[PET-OMat-S (machine-learned potential)] Mn₂FeTe₃ (R32): B0 = 32 GPa
[SevenNet-0 (machine-learned potential)] HgBe3S2Se2 (P3m1): B0 = 60 GPa
[GGA-PBEsol] RuFeCoSi (F-43m): B0 = 247 GPa
[PET-OMAD-S (machine-learned potential)] HfSiC₂ (P6₃mc): B0 = 165 GPa
[MACE-MPA-0 (machine-learned potential)] HfNbO₄ (R3̄m): B0 = 273 GPa
[revPBE] HfZr4N5 (I4/m): B0 = 237 GPa
[GGA-PBEsol] InGa₂As₂Sb (Imm2): B0 = 57 GPa
[PET-MAD-S 1.6 (machine-learned potential)] NaSnSb (P6₃mc): B0 = 27 GPa